Simulation summary

r2SCAN with HSE06 band edges gives Oᵢ in monoclinic CuNb₁₃O₃₃ [C2/m] (remark: further charges may be stable; By its imaginary polar vibration the perfect crystal would distort at 0 K, and these numbers are for the undistorted form) a (0/-1) charge transition level above the VBM of 0.23 eV, a (0/-1) charge transition level below the CBM of 1.74 eV, a (-1/-2) charge transition level above the VBM of 1.51 eV and a (-1/-2) charge transition level below the CBM of 0.47 eV. HSE06 predicts that Mg on Cu's site in AgCuAl2S4 [I-42m] (remark: further charges may be stable) has a (+1/-1) charge transition level above the VBM of 2.48 eV and a (+1/-1) charge transition level below the CBM of 0.10 eV. r2SCAN with HSE06 band edges predicts that V_Ca in orthorhombic CaAl₄S₇ [Pmn2₁] (remark: further charges may be stable) has a (+2/-1) charge transition level above the VBM of 1.15 eV, a (+2/-1) charge transition level below the CBM of 3.37 eV, a (-1/-2) charge transition level above the VBM of 1.67 eV and a (-1/-2) charge transition level below the CBM of 2.85 eV. DD-RSH-CAM predicts that Al_Mg in cubic Mg₃ZnS₄ [P4̄3m] (remark: further charges may be stable) has a (+1/-1) charge transition level above the VBM of 4.83 eV and a (+1/-1) charge transition level below the CBM of 0.28 eV. r2SCAN with HSE06 band edges gives Sr_Ag in chalcopyrite silver gallium selenide (remark: further charges may be stable) a (+1/0) charge transition level above the VBM of 1.39 eV and a (+1/0) charge transition level below the CBM of 0.01 eV. r2SCAN+rVV10 with HSE06 band edges gives F_S in monoclinic antimony trisulfide [C2/m] (on the 4i (0.43, 0, 0.66) site) a (+1/-1) charge transition level above the VBM of 1.40 eV and a (+1/-1) charge transition level below the CBM of 0.21 eV. r2SCAN with HSE06 band edges gives Mg_In in triclinic InGa₇O₁₂ [P1̄] (remark: further charges may be stable) a (0/-1) charge transition level above the VBM of 1.36 eV and a (0/-1) charge transition level below the CBM of 2.57 eV. r2SCAN with HSE06 band edges predicts that Br_S in vysotskite (palladium sulfide) [P4₂/m] has a (+1/0) charge transition level above the VBM of 0.83 eV and a (+1/0) charge transition level below the CBM of 0.02 eV.